Calculated properties

At the rev-vdW-DF2 level, Rh(cyclo[CCH2CH2CHCHCH2CH2CH])Cp adsorbed on Rh(100) (remark: an adsorbate's ring lies on the surface, and has nearly left its metal) shows a shortest bond from adsorbate Rh to surface Rh of 2.63 Å, a shortest bond from adsorbate C to surface Rh of 2.04 Å, a shortest bond from adsorbate H to surface Rh of 1.95 Å, a longest C-C bond length within the adsorbate of 1.55 Å, a longest Rh-C bond length within the adsorbate of 2.52 Å and a C-H bond length within the adsorbate of 1.14 Å.